Calculations on F-doped amorphous Ga-Zn-O (one F_O, Ga:Zn = 1:2) (q = +1, fluoride, d(F–Ga) = 1.90 Å, d(F–Zn) = 2.10 Å, 2.27 Å) with r2SCAN meta-GGA (remark: a learned potential made the glass) yield a wavenumber of the highest harmonic normal mode of the defect in a frozen host of 411 cm⁻¹ and an atoms-in-molecules (AIM) charge on that fluorine atom of -0.79 e.
Calculations on O interstitial in amorphous In-Ga-O (In:Ga = 3:1) (charge -2, as an oxide ion, with O bonded to In at 2.08 Å, In at 2.14 Å, In at 2.25 Å, In at 2.26 Å) with r2SCAN meta-GGA (remark: a learned potential made the glass) yield a wavenumber of the highest harmonic normal mode of the defect in a frozen host of 540 cm⁻¹ and an atoms-in-molecules (AIM) charge on that oxygen atom of -1.28 e.
Calculations on the Cl_O defect in a-In-Ga-Zn-O with a cation ratio of In:Ga:Zn = 4:2:3 (charge +1, as a chloride ion, with Cl bonded to Ga at 2.29 Å, Zn at 2.48 Å, Zn at 2.64 Å, In at 2.73 Å) with r2SCAN meta-GGA (remark: a learned potential made the glass) yield a wavenumber of the highest harmonic normal mode of the defect in a frozen host of 271 cm⁻¹ and an atoms-in-molecules (AIM) charge on that chlorine atom of -0.63 e.